DFT results

[DFT-PBE] monoclinic IrCoSi2 (space group P21, #4) (remark: doubtful: it includes the strain energy of another functional's geometry): energy of formation = -0.54 eV per atom
[DFT-PBE] trigonal InGaAsSb(11-20) (space group P3m1, #156), 8.7 Å thick film: mean distance to the nearest neighbour = 2.572 Å, distance between the film's outermost nuclei = 7.129 Å, shortest distance between two atoms = 2.448 Å
[DFT (LDA)] C40 TaSi2(0001) (space group P6222, #180), 10.9 Å thick film: work function = 4.57 eV [experiment: TaSi2 (P6222): work function 4.71 eV (298 K)]
[MS2] monoclinic BiSbSeTe2 (space group P2/m, #10), two-dimensional structure, 1 ML: electron affinity = 4.37 eV
[DFT (LDA)] wurtzite CdS(11-20) (space group P63mc, #186), 10.5 Å thick film: computed smallest direct gap = 1.873 eV [experiment: bulk CdS (hexagonal, P63mc): band gap 2.42 eV]
[PBE+D3(BJ)] Au2BrCl (space group I-4m2): energy of formation = -0.18 eV per atom
[PET-OMat-S+D3(BJ) (machine-learned potential)] thortveitite (Sc2Si2O7) (space group C2/m, #12), (110) facet, 10.1 Å thick film: surface energy = 1.10 J/m²
[PET-MAD-S 1.6 (machine-learned potential)] monoclinic GaAl3P3As (space group Cm, #8): volume = 21.0 Å³ per atom